When H2 adsorbed on a full inhibitor layer of acetylacetone (enol) (bound by Hacac → C5H7O2* + ½ H2; 2.5 per nm²) on clean ruthenium (0001) surface (cell footprint 1.57 nm²) is calculated with r2SCAN+rVV10 (remark: the adsorbed molecule has a nearly broken bond), the minimum interatomic distance between H of the adsorbed molecule and Ru of the substrate surface is 1.70 angstrom, the relative lengthening of the adsorbate's most stretched H-H bond on adsorption is 25 % and the net Bader charge of the adsorbed molecule is -0.08 e.